When VTaCSe2 (P3m1) is calculated with r2SCAN+rVV10, the formation energy from the elements is -0.84 eV/atom. When Fr2AgBiBr5Cl (I4mm) is calculated with r²SCAN, the formation energy from the elements is -1.43 eV/atom. We ran HSE06 on In4AsP3 (Pm-3m) ([110] axis strained uniaxially by -1%) and found that its strain energy is 0.541 meV per atom and its uniaxial stress σ (positive in tension) is -0.897 GPa. When InLiRb2F6 (Fm-3m) is calculated with HSE12, the computed Eg^dir is 8.454 eV. We ran SevenNet-l3i5 (machine-learned potential) on ZrHfGe2As2 (P4mm) and found that its bulk modulus is 120 GPa. When PtTeClF (P-1) is calculated with rev-vdW-DF2, the volume per atom is 20.8 Å3/atom. We ran r²SCAN on Zn2MgRbKSe4 (Cm) and found that its mass per unit volume is 4.236 g/cm³, its average nearest-neighbor distance ⟨dNN⟩ is 2.686 angstrom, its lattice parameter along the a axis is 15.73 angstrom, its cell length b is 3.999 angstrom, its c is 7.816 angstrom and its lattice angle β of the conventional cell is 108.3 degrees. We ran PBEsol on MoZn3O6 (R3) (+2% equibiaxial strain in (0001)) (remark: doubtful: two programs disagree under PBEsol) and found that its ε(0) is 16.2.